r²SCAN+rVV10 run on one Na atom on suspended single-layer 1H-WS2 with a vacancy cluster of one W plus its six nearest-neighbour S atoms (remark: not checked against measurements; may not be converged; the empty opening is metastable; assumes that the spin changes freely; leaving the opening costs more) finished: penetration barrier through the sheet from the landing site = 0.25 eV, cross-layer diffusion barrier from the global-minimum site = 0.38 eV
HSE06+rVV10 on r²SCAN+rVV10 geometries run on one Ru atom on free-standing graphene with a trivacancy (remark: not checked against measurements; leaving the opening costs more) finished: penetration barrier through the sheet from the landing site = 0.08 eV